Computed values

Compound  System  Functional  Remark  Result
bare HfO2(-111) in the monoclinic phase  reaction SiCl4 → SiCl3* + Cl* (dissociative adsorption), lateral cell area of 1.31 nm²  r2SCAN+rVV10  -  length of the newly formed Si-O bond in the product 1.59 Å; length of the newly formed Cl-Hf bond in the product 2.43 Å
Si(110), with one H on each top Si atom  etch step (*Si)(*SiH)2SiF + H2O2(g) → (*SiH)2SiF(OH) + *Si(OH) (H2O2 breaking the Si-Si back bond), 1.25 nm² cell  r2SCAN+rVV10  -  shorter of the two new Si-O bond lengths in the product 1.67 Å; dFS(Si-O), longer of two new bonds 1.68 Å
amorphous Si2N2O with surface concentrations [NH2] = 1.7 nm⁻², [OH] = 3.4 nm⁻² and [NH] = 3.4 nm⁻²  etch step (*O)2Si(OH)2 + H2O(g) → (*O)Si(OH)3 + *OH (H2O breaking the Si-O back bond, with a neighbouring group of the surface as the proton's relay; once the site has reacted with 1 H2O), at the Si atom initially coordinated to four O atoms at 1.60, 1.63, 1.63 and 1.63 Å, breaking the 1.63 Å bond, 1.18 nm² supercell  r2SCAN+rVV10  its edge-sharing tetrahedra may be unusually reactive; one patch of a glass that a learned potential made; one site of one small amorphous model; the surface is metastable, as it has a lower form  new Si-O bond length in the product 1.60 Å; new N-H bond length in the product 1.01 Å; new O-H bond length in the product 0.97 Å
β-Si3N4(0001) with 6.0 Si-H and 6.0 NH per nm²  etch step (*N)2(*NH)SiH + H2O(g) → (*N)(*NH)SiH(OH) + *NH (H2O breaking the Si-N back bond (to *N)), 1.50 nm² slab model  r2SCAN+rVV10  -  new Si-O bond length in the product 1.64 Å; new N-H bond length in the product 1.01 Å